Calculated properties

Formula & Space group & expt. & Method & Result \\
\hline
Hf2TaWC4 & I4/mmm & - & DFT-PBEsol & single-crystal elastic constant C33 694.5 GPa; single-crystal elastic constant C44 188.6 GPa; isotropic Poisson ratio (VRH) 0.212; polycrystalline longitudinal sound velocity 6.496 km/s; transverse acoustic velocity vT in polycrystalline form 3.926 km/s; Debye temperature ΘD from the average sound velocity 576.3 K \\
NaCaBN2 & I-4m2 & - & N12 & single-crystal elastic constant C33 78.28 GPa; single-crystal elastic constant C44 3.10 GPa; isotropic Poisson ratio (VRH) 0.409 \\
V2C (divanadium carbide) & P-31m & VC0.5 (alloy, orthorhombic, Pbcn): Debye temperature 490 K (calorimetric) & DFT-PBEsol & single-crystal elastic constant C33 460.4 GPa; single-crystal elastic constant C44 141.4 GPa; isotropic Poisson ratio (VRH) 0.278; polycrystalline longitudinal sound velocity 8.709 km/s; transverse acoustic velocity vT in polycrystalline form 4.831 km/s; Debye temperature ΘD from the average sound velocity 728.9 K \\
NbWTiC3 & P3m1 & - & DFT-PBEsol & single-crystal elastic constant C33 310.8 GPa; single-crystal elastic constant C44 58.48 GPa; isotropic Poisson ratio (VRH) 0.372; polycrystalline longitudinal sound velocity 6.255 km/s; transverse acoustic velocity vT in polycrystalline form 2.828 km/s; Debye temperature ΘD from the average sound velocity 402.8 K \\
CaIrPtSi2 & I-4m2 & - & DFT-HSE06 & single-crystal elastic constant C33 255.2 GPa; single-crystal elastic constant C44 95.81 GPa; isotropic Poisson ratio (VRH) 0.234; polycrystalline longitudinal sound velocity 5.458 km/s; transverse acoustic velocity vT in polycrystalline form 3.218 km/s; Debye temperature ΘD from the average sound velocity 415.8 K \\
In5N3P2 & R-3m & - & DFT-r2SCAN & single-crystal elastic constant C33 220.6 GPa; single-crystal elastic constant C44 68.17 GPa; isotropic Poisson ratio (VRH) 0.306; polycrystalline longitudinal sound velocity 5.298 km/s; transverse acoustic velocity vT in polycrystalline form 2.800 km/s; Debye temperature ΘD from the average sound velocity 372.4 K \\
Bi2O2BrI & P4mm & - & rev-vdW-DF2 & single-crystal elastic constant C33 27.78 GPa; single-crystal elastic constant C44 15.76 GPa; isotropic Poisson ratio (VRH) 0.241 \\
TiTaNb2N4 & P4mm & - & DFT-PBEsol & single-crystal elastic constant C33 558.3 GPa; single-crystal elastic constant C44 111.2 GPa; isotropic Poisson ratio (VRH) 0.295; polycrystalline longitudinal sound velocity 7.511 km/s; transverse acoustic velocity vT in polycrystalline form 4.049 km/s; Debye temperature ΘD from the average sound velocity 619.9 K \\
SrPt3In2 & P6/mmm & - & DFT-HSE06 & single-crystal elastic constant C33 270.0 GPa; single-crystal elastic constant C44 51.07 GPa; isotropic Poisson ratio (VRH) 0.286; polycrystalline longitudinal sound velocity 4.018 km/s; transverse acoustic velocity vT in polycrystalline form 2.200 km/s; Debye temperature ΘD from the average sound velocity 264.8 K \\
MgTiZn & P4/nmm & - & DFT-PBEsol & single-crystal elastic constant C33 106.7 GPa; single-crystal elastic constant C44 60.76 GPa; isotropic Poisson ratio (VRH) 0.245; polycrystalline longitudinal sound velocity 5.358 km/s; transverse acoustic velocity vT in polycrystalline form 3.115 km/s; Debye temperature ΘD from the average sound velocity 398.3 K \\
RhB & P63/mmc & - & DFT-PBEsol & single-crystal elastic constant C33 331.1 GPa; single-crystal elastic constant C44 169.5 GPa; isotropic Poisson ratio (VRH) 0.329; polycrystalline longitudinal sound velocity 6.957 km/s; transverse acoustic velocity vT in polycrystalline form 3.510 km/s; Debye temperature ΘD from the average sound velocity 544.5 K \\
Ca2PdSe & R-3m & - & DFT-PBEsol & single-crystal elastic constant C33 80.96 GPa; single-crystal elastic constant C44 34.12 GPa; isotropic Poisson ratio (VRH) 0.285; polycrystalline longitudinal sound velocity 4.306 km/s; transverse acoustic velocity vT in polycrystalline form 2.361 km/s; Debye temperature ΘD from the average sound velocity 268.5 K \\
TiTa2CN2 & P-3m1 & - & DFT-HSE06 & single-crystal elastic constant C33 550.7 GPa; single-crystal elastic constant C44 235.7 GPa; isotropic Poisson ratio (VRH) 0.243; polycrystalline longitudinal sound velocity 7.106 km/s; transverse acoustic velocity vT in polycrystalline form 4.141 km/s; Debye temperature ΘD from the average sound velocity 628.1 K \\
ZrNiCuSi2 & I-4m2 & - & DFT-HSE06 & single-crystal elastic constant C33 285.3 GPa; single-crystal elastic constant C44 112.0 GPa; isotropic Poisson ratio (VRH) 0.264; polycrystalline longitudinal sound velocity 6.771 km/s; transverse acoustic velocity vT in polycrystalline form 3.836 km/s; Debye temperature ΘD from the average sound velocity 528.7 K \\
HfRuI6 & P-31m & - & rVV10 & single-crystal elastic constant C33 45.43 GPa; single-crystal elastic constant C44 7.92 GPa; isotropic Poisson ratio (VRH) 0.261 \\
Hg3Mg5S5Se3 & P3m1 & - & DFT-PBEsol & single-crystal elastic constant C33 81.38 GPa; single-crystal elastic constant C44 13.92 GPa; isotropic Poisson ratio (VRH) 0.366; polycrystalline longitudinal sound velocity 4.002 km/s; transverse acoustic velocity vT in polycrystalline form 1.839 km/s; Debye temperature ΘD from the average sound velocity 211.3 K \\
CdTlP3O6 & R3 & - & DFT-PBEsol & single-crystal elastic constant C33 96.02 GPa; single-crystal elastic constant C44 16.85 GPa; isotropic Poisson ratio (VRH) 0.317; polycrystalline longitudinal sound velocity 3.688 km/s; transverse acoustic velocity vT in polycrystalline form 1.910 km/s; Debye temperature ΘD from the average sound velocity 247.8 K \\
CGe2Si7 & R3m & - & DFT-PBEsol & single-crystal elastic constant C33 220.6 GPa; single-crystal elastic constant C44 55.23 GPa; isotropic Poisson ratio (VRH) 0.251; empirically estimated Vickers hardness 8.589 GPa; polycrystalline longitudinal sound velocity 7.350 km/s; transverse acoustic velocity vT in polycrystalline form 4.240 km/s \\
La3GaO & P4/mmm & - & DFT-PBEsol & single-crystal elastic constant C33 54.52 GPa; single-crystal elastic constant C44 43.77 GPa; polarization-averaged intraband plasma energy 4.309 eV; unscreened plasma energy in the basal plane 4.706 eV; free-carrier plasma energy in the c direction 3.377 eV; orientationally averaged ρλ figure of merit 12.21 10⁻¹⁶ Ω m² \\
TaSi2C3 & P3m1 & - & N12 & single-crystal elastic constant C33 449.4 GPa; single-crystal elastic constant C44 43.08 GPa; isotropic Poisson ratio (VRH) 0.318; polycrystalline longitudinal sound velocity 7.201 km/s; transverse acoustic velocity vT in polycrystalline form 3.720 km/s; Debye temperature ΘD from the average sound velocity 553.9 K \\
Na2BaS2 & I4/mmm & - & WC & single-crystal elastic constant C33 83.10 GPa; single-crystal elastic constant C44 8.15 GPa; isotropic Poisson ratio (VRH) 0.326; polycrystalline longitudinal sound velocity 4.173 km/s; transverse acoustic velocity vT in polycrystalline form 2.121 km/s; Debye temperature ΘD from the average sound velocity 244.7 K \\
Na2TeF6 & P-31m & - & DFT-PBEsol & single-crystal elastic constant C33 55.50 GPa; single-crystal elastic constant C44 29.62 GPa; isotropic Poisson ratio (VRH) 0.290; polycrystalline longitudinal sound velocity 4.240 km/s; transverse acoustic velocity vT in polycrystalline form 2.305 km/s; Debye temperature ΘD from the average sound velocity 312.6 K \\
NbW2Au3 & P4/mmm & - & DFT-PBEsol & single-crystal elastic constant C33 321.6 GPa; single-crystal elastic constant C44 133.5 GPa; polarization-averaged intraband plasma energy 6.741 eV; unscreened plasma energy in the basal plane 7.431 eV; orientationally averaged ρλ figure of merit 6.595 10⁻¹⁶ Ω m²; ρλ figure of merit for basal-plane transport 5.165 10⁻¹⁶ Ω m² \\
HfTiO4 & I41/amd & - & DFT-r2SCAN & single-crystal elastic constant C33 387.0 GPa; single-crystal elastic constant C44 20.28 GPa; isotropic Poisson ratio (VRH) 0.395; polycrystalline longitudinal sound velocity 6.476 km/s; transverse acoustic velocity vT in polycrystalline form 2.703 km/s; Debye temperature ΘD from the average sound velocity 396.9 K \\
ZnB2SiO6 & R-3 & - & DFT-PBEsol & single-crystal elastic constant C33 252.9 GPa; single-crystal elastic constant C44 53.74 GPa; isotropic Poisson ratio (VRH) 0.286; polycrystalline longitudinal sound velocity 8.624 km/s; transverse acoustic velocity vT in polycrystalline form 4.720 km/s; Debye temperature ΘD from the average sound velocity 776.1 K \\
RhNi4Al5 & P4/mmm & - & DFT-PBEsol & single-crystal elastic constant C33 233.1 GPa; single-crystal elastic constant C44 128.8 GPa; isotropic Poisson ratio (VRH) 0.290; polycrystalline longitudinal sound velocity 6.763 km/s; transverse acoustic velocity vT in polycrystalline form 3.680 km/s; Debye temperature ΘD from the average sound velocity 533.4 K \\
Li2TlI3 & P-4m2 & - & DFT (LDA) & single-crystal elastic constant C33 31.95 GPa; single-crystal elastic constant C44 4.21 GPa; isotropic Poisson ratio (VRH) 0.369; polycrystalline longitudinal sound velocity 2.338 km/s; transverse acoustic velocity vT in polycrystalline form 1.065 km/s; Debye temperature ΘD from the average sound velocity 112.8 K \\
GaGe2Sb & I-42d & - & DFT-PBEsol & single-crystal elastic constant C33 89.64 GPa; single-crystal elastic constant C44 42.46 GPa; isotropic Poisson ratio (VRH) 0.246; empirically estimated Vickers hardness 5.156 GPa; polycrystalline longitudinal sound velocity 4.331 km/s; transverse acoustic velocity vT in polycrystalline form 2.514 km/s \\
TaNb2B6 & R-3m & - & DFT-HSE06 & single-crystal elastic constant C33 485.1 GPa; single-crystal elastic constant C44 235.9 GPa; isotropic Poisson ratio (VRH) 0.211; polycrystalline longitudinal sound velocity 8.382 km/s; transverse acoustic velocity vT in polycrystalline form 5.073 km/s; Debye temperature ΘD from the average sound velocity 799.7 K \\
IrNiSn4 & P4/mmm & - & DFT-PBEsol & single-crystal elastic constant C33 176.0 GPa; single-crystal elastic constant C44 39.34 GPa; isotropic Poisson ratio (VRH) 0.336; polycrystalline longitudinal sound velocity 4.112 km/s; transverse acoustic velocity vT in polycrystalline form 2.042 km/s; Debye temperature ΘD from the average sound velocity 249.2 K \\
BaSnV2O8 & P-3m1 & - & DFT-PBEsol & single-crystal elastic constant C33 98.18 GPa; single-crystal elastic constant C44 21.37 GPa; isotropic Poisson ratio (VRH) 0.339; polycrystalline longitudinal sound velocity 5.065 km/s; transverse acoustic velocity vT in polycrystalline form 2.497 km/s; Debye temperature ΘD from the average sound velocity 329.7 K \\
ordered InP0.6Sb0.4 & I-4m2 & - & DFT-r2SCAN & single-crystal elastic constant C33 80.84 GPa; single-crystal elastic constant C44 35.61 GPa; isotropic Poisson ratio (VRH) 0.286; empirically estimated Vickers hardness 4.262 GPa; polycrystalline longitudinal sound velocity 4.271 km/s; transverse acoustic velocity vT in polycrystalline form 2.338 km/s \\